hexagonal WCoGe (space group P-62m), (10-10) facet, film 10.4 angstroms in thickness
functional: HSE12s
remark: doubtful: the cells may differ in a second way, such as a distortion that only some of them made, so their differences needn't come from the stated change
total magnetic moment per atom: 0.58 μB/atom

triclinic In3Ga4As2Sb5 (space group P1), neutral vacancy on the As sublattice (V_As) (next to 3 Ga and 1 In), 28-atom cell, μi = μi(pure element)
functional: HSE06 hybrid DFT
remark: doubtful: it includes the strain energy of another functional's geometry
energy of formation: 2.87 eV

CuTa2O6 (space group Imm2), (100) surface, 5.7 Å film
functional: r2SCAN meta-GGA
maximum spin magnetic moment on a single atom: 0.638 μ_B

Nb6Ni7, (10-11)-oriented slab, ~8 Å thick, outermost Nb replaced by Zr
functional: r2SCAN meta-GGA
average DOS within approximately ±0.2 eV of the Fermi level: 1.071 states/eV per atom

In4AlGa3N2As6 (space group Cm)
functional: r2SCAN meta-GGA
avg. NN distance (Al): 1.900 Å
avg. NN distance (Ga): 1.999 Å

monoclinic Pb4CdSe2STe2 (space group Cm)
functional: HSE06 hybrid DFT
density ρ: 7.831 g/cm^3
avg. NN distance rNN: 2.994 Å
length of lattice vector a: 35.81 Å
unit-cell edge length b: 4.358 Å
cell length c: 7.552 Å
conventional-cell β: 93.99 deg

Cu2SiSSe2 (space group Cmc21)
functional: HSE06 hybrid DFT
calculated bandgap: 1.98 eV

monoclinic Hf2ZrSe4Te2 (space group Cm), isolated sheet, 1 layer thick
functional: TASK
conduction band minimum below the vacuum level: 4.47 eV

trigonal CdZn2S2Te (space group P3m1)
functional: SevenNet-l3i5 (machine-learned potential)
polycrystalline shear modulus in the Voigt-Reuss-Hill approximation: 17.31 GPa
aggregate Young's modulus Y (VRH): 46.73 GPa
c11: 77.81 GPa
c12: 40.26 GPa
c13: 35.91 GPa
c33: 87.93 GPa

tetragonal LaIrGe2Si (space group I4mm), (100) facet, film 6.6 angstroms in thickness
functional: r²SCAN+SOC
surface energy per unit area: 1.14 J/m2

tetragonal CaRuPtSi2 (space group I-4m2)
functional: r2SCAN meta-GGA
average DOS within approximately ±0.4 eV of the Fermi level: 0.319 states/eV per atom

rhombohedral GaAl6P7 (space group R3), Ti replacing Al (Ti_Al) (site 2 of 2), substituted fraction x = 1/12
functional: r2SCAN meta-GGA
M_tot per cell: 1 μ_B
maximum spin magnetic moment on a single atom: 0.806 μ_B